Q: What does transition-state theory with Eckart tunneling on PBE0-D3(BJ)//ωB97X-D3(BJ) give for the reaction of RhH(CO)4 with HI to form RhI(CO)4 and H2 in the gas phase (remark: the same calculation in ωB97M-V missed its lab check on rates)?
A: The log₁₀[k∞(100 °C)/(cm³ molec⁻¹ s⁻¹)] is -26.9, the log₁₀[k∞(200 °C)/(cm³ molec⁻¹ s⁻¹)] is -23.9, the log₁₀[k∞(300 °C)/(cm³ molec⁻¹ s⁻¹)] is -21.9 and the log₁₀[k∞(400 °C)/(cm³ molec⁻¹ s⁻¹)] is -20.5.

Q: What does transition-state theory with Eckart tunneling on ωB97M-V//ωB97X-D3(BJ) give for gas-phase ligand exchange between TaF5 and BCl3 to form TaClF4 and BCl2F (remark: not checked against measurements; overstated, as the saddle lies below the reactants)?
A: The log₁₀[k∞(100 °C)/(cm³ molec⁻¹ s⁻¹)] is -10.8, the log₁₀[k∞(200 °C)/(cm³ molec⁻¹ s⁻¹)] is -11.6, the log₁₀[k∞(300 °C)/(cm³ molec⁻¹ s⁻¹)] is -12.1 and the log₁₀[k∞(400 °C)/(cm³ molec⁻¹ s⁻¹)] is -12.4.

Task: estimate the transition-state theory with Eckart tunneling on ωB97M-V//ωB97X-D3(BJ) result for the gas-phase reaction Al(CH3CH(CH3)O)(CH3)2 + Si(NH2)4 → Al(CH3)2(NH2) + Si(NH2)3(OCH(CH3)2) (second reactant: a molecular model of an amino group; surface modeled: silicon nitride) (remark: not checked against measurements; the pair has a much lower bound form, so the molecule may stay on the site instead; overstated, as the saddle lies below the reactants).
Answer: log₁₀[k∞(100 °C)/(cm³ molec⁻¹ s⁻¹)] -9.9, log₁₀[k∞(200 °C)/(cm³ molec⁻¹ s⁻¹)] -11.2, log₁₀[k∞(300 °C)/(cm³ molec⁻¹ s⁻¹)] -12.2 and log₁₀[k∞(400 °C)/(cm³ molec⁻¹ s⁻¹)] -12.8

Task: estimate the transition-state theory with Eckart tunneling on r2SCAN-D4//ωB97X-D3(BJ) result for the gas-phase reaction Al(CH3CH(CH3)O)(CH3)2 + Si(OH)3(Si(OH)3) → Al(Si(OH)3)(CH3)2 + Si(OH)3(OCH(CH3)2) (second reactant: a molecular model of an oxygen vacancy, which is an Si-Si bond; surface modeled: silica) (remark: not checked against measurements; the pair has a much lower bound form, so the molecule may stay on the site instead; another of the model's groups binds in the highest saddle, which may lie too low; overstated, as the saddle lies below the reactants).
Answer: log₁₀[k∞(100 °C)/(cm³ molec⁻¹ s⁻¹)] -15.2, log₁₀[k∞(200 °C)/(cm³ molec⁻¹ s⁻¹)] -15.8, log₁₀[k∞(300 °C)/(cm³ molec⁻¹ s⁻¹)] -16.2 and log₁₀[k∞(400 °C)/(cm³ molec⁻¹ s⁻¹)] -16.4